crystal; system; theory; remark; electron affinity from the bulk CBM, averaged over both surfaces [eV]
m-HfO2 (001) slab in vacuum (P21/c, 6 cation layers); at +3% biaxial strain, bare; r2SCAN+rVV10; "not checked against measurements; the k-mesh can miss a band edge"; 3.07
unsupported 8-cation-layer ZrO2 (101) slab cleaved from the tetragonal P42/nmc phase; indexed on a 3.6 × 3.6 × 5.2 Å cell, in-plane lattice relaxed, with areas as cut, bare; r2SCAN+rVV10; "not checked against measurements; the k-mesh can miss a band edge"; 3.05